Simulation summary

r²SCAN+rVV10 gives the etch step (*N)2(*NH)Si(OH) + HF(g) → (*N)2SiF(OH)···*NH2 (HF adding across the Si-N back bond (to *NH)) on (0001) face of beta-Si3N4 carrying 6.0 OH and 6.0 NH groups per square nanometer (periodic slab with a lateral area of 1.50 nm²) (remark: the surface is metastable, as it has a lower form; charges from the smooth valence density) a total Bader charge of the atoms that came from the gas (with the products adsorbed) of -0.34 e.

r²SCAN+rVV10 predicts that the etch step *NH + HF(g) → F (on 1 Ga) + *NH-H (HF splitting its H-F bond) on GaN(10-10) with each surface Ga terminated by one F and each surface N by one H (periodic slab with a lateral area of 0.99 nm²) (remark: charges from the smooth valence density) has a total Bader charge of the atoms that came from the gas (at the transition state) of -0.12 e and a total Bader charge of the atoms that came from the gas (with the products adsorbed) of -0.19 e.

r²SCAN+rVV10 gives the reaction PH3(g) → PH2* + H* (dissociative adsorption; PH2 goes to the Ga atom and H to the P atom) at two bonded surface atoms (bare Ga and bare P) on clean GaP(110) (1.25 nm² cell) (remark: charges from the smooth valence density) a total Bader charge of the atoms that came from the gas (at the transition state) of -0.08 e and a total Bader charge of the atoms that came from the gas (with the products adsorbed) of -0.68 e.

r²SCAN+rVV10 predicts that the etch step (*O)3TiF + HCl(g) → (*O)2TiClF···*OH (HCl adding across the Ti-O back bond; Ti in place of the reacting Si atom) on α-cristobalite SiO2(101) with 4.9 single silanols per nm² (1.63 nm² cell) (remark: charges from the smooth valence density) has a total Bader charge of the atoms that came from the gas (at the transition state) of -0.07 e and a total Bader charge of the atoms that came from the gas (with the products adsorbed) of 0.07 e.

r²SCAN+rVV10 predicts that the etch step NF3(g) → F (on 2 Mo) + NF2 (near the surface, with no covalent bond to it) (NF3 breaking its N-F bond) on monolayer MoS2, with one top S in 16 missing (periodic slab with a lateral area of 1.40 nm²) (remark: charges from the smooth valence density) has a total Bader charge of the atoms that came from the gas (at the transition state) of -0.24 e.

r²SCAN+rVV10 gives the etch step (*C)3SiF + HF(g) → (*C)2SiF2 + *CH (HF breaking the Si-C back bond) on 4H-SiC(0001), with one H on each top Si atom (0.98 nm² cell) (remark: on the hexagonally stacked one of this polytype's two terraces; charges from the smooth valence density) a total Bader charge of the atoms that came from the gas (at the transition state) of -0.24 e and a total Bader charge of the atoms that came from the gas (with the products adsorbed) of -0.99 e.

r²SCAN+rVV10 predicts that the etch step HBr(g) → Br (on 1 Ga) + H (on 1 As) (HBr splitting its H-Br bond, starting over Ga and As) on clean (110) facet of GaAs (periodic slab with a lateral area of 1.35 nm²) (remark: charges from the smooth valence density) has a total Bader charge of the atoms that came from the gas (with the products adsorbed) of -0.73 e.

r²SCAN+rVV10 predicts that the etch step SOCl2(g) → Cl (on 1 Mg) + SOCl (on 2 Mg and 1 O) (SOCl2 breaking its S-Cl bond) on clean (100) facet of MgO (periodic slab with a lateral area of 1.41 nm²) (remark: charges from the smooth valence density) has a total Bader charge of the atoms that came from the gas (at the transition state) of -0.49 e and a total Bader charge of the atoms that came from the gas (with the products adsorbed) of -0.41 e.

r²SCAN+rVV10 gives the reaction Hf(NMe2)4 → Hf(NMe2)3* + NMe2* (dissociative adsorption) on pristine amorphous HfO2 (periodic cell with a 1.19 nm² cross section) (remark: one patch of a glass that a learned potential made; the saddle covers only a later part of the step; the saddle may be that of another motion; charges from the smooth valence density) a total Bader charge of the atoms that came from the gas (at the transition state) of 0.15 e.

r²SCAN+rVV10 gives the etch step SOCl2(g) → Cl (on 1 Al) + SOCl (on 1 Al and 1 N) (SOCl2 breaking its S-Cl bond) on clean (10-10) facet of AlN (periodic slab with a lateral area of 0.93 nm²) (remark: charges from the smooth valence density) a total Bader charge of the atoms that came from the gas (with the products adsorbed) of -0.61 e.

r²SCAN+rVV10 gives the etch step *ZrF5 + HF(g) → *ZrF5-F + H (on 1 O) (HF splitting its H-F bond) on fluorinated monoclinic ZrO2(-111), with 18.0 F per nm² (periodic slab with a lateral area of 1.33 nm²) (remark: the surface is metastable, as it has a lower form; charges from the smooth valence density) a total Bader charge of the atoms that came from the gas (at the transition state) of 0.04 e.

r²SCAN+rVV10 predicts that the reaction SiMe3(NMe2) → SiMe3* + NMe2* (dissociative adsorption) on pristine amorphous Al2O3 (periodic cell with a 1.11 nm² cross section) (remark: one patch of a glass that a learned potential made; charges from the smooth valence density) has a total Bader charge of the atoms that came from the gas (at the transition state) of 0.02 e and a total Bader charge of the atoms that came from the gas (with the products adsorbed) of 0.04 e.

r²SCAN+rVV10 gives the etch step CHF3(g) → CF2 (near the surface, with no covalent bond to it) + F (on 1 Sn) + H (on 1 O) (CHF3 breaking its C-F bond) on bare rutile SnO2(110) (1.29 nm² cell) (remark: sensitive to the slab's thickness; the product is barely a minimum; charges from the smooth valence density) a total Bader charge of the atoms that came from the gas (with the products adsorbed) of -0.01 e.

r²SCAN+rVV10 gives the reaction H2O → OH* + H* (dissociative adsorption) on pristine amorphous InGaZnO4 (periodic cell with a 1.16 nm² cross section) (remark: one patch of a glass that a learned potential made; charges from the smooth valence density) a total Bader charge of the atoms that came from the gas (at the transition state) of 0.00 e and a total Bader charge of the atoms that came from the gas (with the products adsorbed) of 0.00 e.

r²SCAN+rVV10 gives the etch step HBr(g) → Br (on 1 Ga) + H (on 1 OH) (HBr splitting its H-Br bond, starting over Ga and O) on hydroxylated β-Ga2O3(010), with 5.8 terminal OH and 5.8 bridging OH per nm² (periodic slab with a lateral area of 1.37 nm²) (remark: charges from the smooth valence density) a total Bader charge of the atoms that came from the gas (with the products adsorbed) of 0.07 e.